{"formula": "glassy ZnSnO3", "case": "reaction Sn-O + H2 → Sn-H + H-O of one molecule with one Sn-O bond, at one 2 Å bond picked as typical, with the attacked Sn bonded to 5 O, and the leaving O to 2 Sn and 1 Zn at angles of 126° and 132° to the bond", "xc": "r2SCAN on r2SCAN+rVV10 geometries", "remark": "not checked against measurements; a learned potential made the glass; the search is unsure in glasses with a metal", "insertion energy of the intact molecule from the gas phase to a site beside the bond in the empty glass [eV]": 0.49}
{"formula": "amorphous Ta2O5", "case": "reaction Ta-O + HBr → Ta-Br + H-O of one molecule with one Ta-O bond, at one 1.9 Å bond picked for a low transition state and for a low product, with the attacked Ta bonded to 5 O, and the leaving O to 2 Ta at an angle of 147° to the bond", "xc": "PBE0-D3(BJ) on r2SCAN+rVV10 geometries", "remark": "not checked against measurements; a learned potential made the glass; the search is unsure in glasses with a metal", "insertion energy of the intact molecule from the gas phase to a site beside the bond in the empty glass [eV]": 0.38}